{"formula": "GaRhSr", "sg": "P4/nmm, No. 129", "case": "(101) slab, 11.2 Å film", "xc": "DFT-HSE06", "remark": "doubtful: it includes the strain energy of another functional's geometry", "surface energy γ [J/m²]": 1.03}
{"formula": "MgCdHgTe3", "sg": "Cm", "case": "(010) surface, 9.2 Å film", "xc": "DFT-HSE06", "surface energy γ [J/m²]": 0.23}
{"formula": "C2Hf3N", "sg": "P-3m1, No. 164", "case": "(10-10) slab, 5.6 Å film", "xc": "vdW-DF3-opt2", "remark": "doubtful: it includes the strain energy of another functional's geometry", "surface energy γ [J/m²]": 4.18}
{"formula": "Hf2CuIn", "sg": "I4/mmm", "case": "(100) surface, 8.8 Å film", "xc": "DFT-HSE06", "remark": "doubtful: it includes the strain energy of another functional's geometry", "surface energy γ [J/m²]": 1.70}
{"formula": "Ni2W", "sg": "Immm, No. 71", "case": "(110) slab, 4.2 Å film", "xc": "WC", "remark": "doubtful: it includes the strain energy of another functional's geometry", "surface energy γ [J/m²]": 2.82}
{"formula": "SbU", "sg": "Fm-3m, No. 225", "case": "(001) slab, 18.3 Å film", "xc": "DFT-PBEsol", "surface energy γ [J/m²]": 0.76}
{"formula": "Heusler Ag2ErIn", "case": "(110) slab, 4.9 Å film", "xc": "r²SCAN+SOC", "remark": "doubtful: it includes the strain energy of another functional's geometry", "surface energy γ [J/m²]": 0.97}
{"formula": "GaIr4Sc5", "sg": "P4/mmm, No. 123", "case": "(110) slab, 9.1 Å film", "xc": "r²SCAN+SOC", "remark": "doubtful: it includes the strain energy of another functional's geometry", "surface energy γ [J/m²]": 1.73}
{"formula": "Sn2SrZn", "sg": "P21/m, No. 11", "case": "(010) slab, 13.5 Å film", "xc": "r²SCAN+D3(BJ)-ATM", "remark": "doubtful: it includes the strain energy of another functional's geometry", "surface energy γ [J/m²]": 0.71}
{"formula": "Au4La", "sg": "I4/mmm, No. 139", "case": "(001) slab, 7.2 Å film", "xc": "r²SCAN+SOC", "surface energy γ [J/m²]": 0.86}
{"formula": "α-Rb2Te", "sg": "Pnma", "case": "(010) surface, 8.2 Å film", "xc": "r²SCAN+D3(BJ)-ATM", "surface energy γ [J/m²]": 0.31}
{"formula": "BRh6Sc2", "sg": "Fm-3m, No. 225", "case": "(111) slab, 18.3 Å film", "xc": "DFT-r2SCAN", "surface energy γ [J/m²]": 2.28}
{"formula": "LaRhAgGa2", "sg": "P4/nmm", "case": "(100) surface, 4.3 Å film", "xc": "r²SCAN+D3(BJ)-ATM+SOC", "remark": "doubtful: it includes the strain energy of another functional's geometry", "surface energy γ [J/m²]": 1.26}
{"formula": "Fe3N2", "sg": "Pnma, No. 62", "case": "(100) slab, 5.7 Å film", "xc": "DFT-r2SCAN", "remark": "doubtful", "surface energy γ [J/m²]": 1.40}
{"formula": "GaPd2Sc", "sg": "P63/mmc, No. 194", "case": "(10-10) slab, 7.4 Å film", "xc": "PET-OMat-S (machine-learned potential)", "surface energy γ [J/m²]": 1.50}
{"formula": "MgTiZr2", "sg": "P4/mmm, No. 123", "case": "(110) slab, 4.3 Å film", "xc": "HISS", "remark": "doubtful: it includes the strain energy of another functional's geometry", "surface energy γ [J/m²]": 1.52}
{"formula": "BiGaHf2Ni2", "sg": "I-42d, No. 122", "case": "(010) slab, 8.5 Å film", "xc": "PET-OMat-S (machine-learned potential)", "surface energy γ [J/m²]": 1.55}
{"formula": "Lu2MoO6", "sg": "I-42m, No. 121", "case": "(101) slab, 11.6 Å film", "xc": "DFT-r2SCAN", "surface energy γ [J/m²]": 0.94}
{"formula": "AlRh4", "sg": "I4/m, No. 87", "case": "(110) slab, 16.9 Å film", "xc": "DFT-r2SCAN", "surface energy γ [J/m²]": 2.63}
{"formula": "LaMgPt", "sg": "P4/nmm, No. 129", "case": "(100) slab, 6.3 Å film", "xc": "DFT-PBEsol", "surface energy γ [J/m²]": 1.07}
{"formula": "GeLa3S2", "sg": "P-3m1, No. 164", "case": "(11-20) slab, 8.5 Å film", "xc": "PET-OMat-S (machine-learned potential)", "surface energy γ [J/m²]": 0.92}
{"formula": "LaNb2O6", "sg": "C2/m, No. 12", "case": "(110) slab, 11.0 Å film", "xc": "SevenNet-0 (machine-learned potential)", "surface energy γ [J/m²]": 0.46}
{"formula": "AgLaPb", "sg": "P63mc, No. 186", "case": "(11-20) slab, 9.7 Å film", "xc": "r²SCAN+SOC", "remark": "doubtful: it includes the strain energy of another functional's geometry", "surface energy γ [J/m²]": 1.01}
{"formula": "TiTe4", "sg": "P4/mcc", "case": "(110) surface, 13.7 Å film", "xc": "DFT-PBEsol", "surface energy γ [J/m²]": 0.28}